Q: What does r²SCAN+rVV10 give for P6422 TaSi2(10-10) on I-42m Cu2ZnGeS4(110) (remark: this method failed a lab check: work of separation)?
A: The separation work is 1.86 J/m2.

Task: estimate the r²SCAN result for the HfO2/crystalline V3NbC4 interface (remark: a learned potential made the glass).
Answer: work function Φ of the detached electrode 4.030 eV and unrelaxed interfacial separation energy per unit area 1.274 J/m2

Q: What does r²SCAN+rVV10 give for Pnma NiGe(001) on P63/mmc SrCuAs(10-10) (remark: this method failed a lab check: work of separation)?
A: The separation work is 1.40 J/m2.

Task: estimate the r²SCAN+rVV10 result for ML MoTe2/Nb(110).
Answer: unrelaxed separation energy per unit area 1.533 J/m2, interlayer distance 2.61 Å, WF of the contact 4.669 eV and vacuum level (VL) shift due to the added sheet -0.408 eV

Task: estimate the r²SCAN+rVV10 with HSE06 band edges result for CaS(100) deposited on Cu2CdGeSe4(001).
Answer: VBO (CaS relative to Cu2CdGeSe4) -1.04 eV and CBO (CaS relative to Cu2CdGeSe4) 1.52 eV

Task: estimate the r²SCAN+rVV10 with HSE06 band edges result for CaP(10-10) deposited on Nb2O5(100).
Answer: VBO (CaP relative to Nb2O5) 3.99 eV and CBO (CaP relative to Nb2O5) 0.91 eV

Task: estimate the r²SCAN+rVV10 with HSE06 band edges result for Ni(001) bonded to zircon-type ZrSiO4(101).
Answer: Φ_Bn 2.82 eV

Task: estimate the r²SCAN result for the Al2O3/Ca3Ta interface (remark: a learned potential made the glass).
Answer: work function Φ of the detached electrode 2.796 eV

Task: estimate the HSE06 with spin–orbit coupling result for a SiGe (Ge content 25%)/Si heterostructure (substrate: Si0.875Ge0.125(001)).
Answer: CBO (Si relative to Si0.75Ge0.25) -0.156 eV, VBO (Si0.75Ge0.25 relative to Si) 0.207 eV, computed band gap E_g of Si0.75Ge0.25 0.996 eV and computed band gap E_g of Si 1.047 eV
Experiment gives the interface of Si with Si0.75Ge0.25 a conduction band offset of 0 eV (in size, film, strained, on unstrained Si (y = 0), error 60 meV, in situ x-ray photoemission) and a valence band offset of 180 meV (Si0.75Ge0.25's edge is the higher, film, strained, on unstrained Si (y = 0), error 60 meV, in situ x-ray photoemission).

Q: What does r²SCAN+rVV10 give for P63/mmc BN(0001) on F-43m TiCoSb(110)?
A: The separation work is 0.40 J/m2, the d_min (film–substrate) is 2.24 Å and the interfacial dipole is -0.76 eV.

Task: estimate the r²SCAN+rVV10 result for ScNi2(100) deposited on Ca4P2O(001).
Answer: d_min (film–substrate) 2.18 Å and interfacial dipole 1.32 eV

Q: What does r²SCAN+rVV10 give for TiSe(10-10) deposited on NiSi(001)?
A: The separation work is 1.73 J/m2, the d_min (film–substrate) is 2.39 Å and the Φ(TiSe) − Φ(NiSi) is -0.63 eV.

Task: estimate the r²SCAN+rVV10 with HSE06 band edges result for NaRhO2(10-14) covered by GdSb(100) (remark: this method failed a lab check: a barrier's change between two metals on one substrate; 4f levels left out).
Answer: Φ_Bn 1.85 eV and Φ_Bp 1.39 eV

Task: estimate the dielectric-dependent PBE0 result for amorphous Hf0.8Y0.2O1.16N0.5 on monolayer WSe2 (remark: a learned potential made the glass; this method failed its lab check).
Answer: computed insulator bandgap E_g 4.271 eV

Q: What does r²SCAN+rVV10 give for Nb(110) bonded to ilmenite-type MgTiO3(10−14) (remark: this method failed a lab check: a work of adhesion's change between two substrates)?
A: The ideal work of separation (W_sep) is 1.84 J/m2, the work of adhesion (capped at twice the metal surface energy) is 1.84 J/m2 and the Young–Dupré contact angle is 105 degrees.

Q: What does r²SCAN+rVV10 with HSE06 band edges give for Pt(111) bonded to Sr-terminated orthorhombic perovskite-type SrHfO3(010)?
A: The Φ_Bn is 3.34 eV.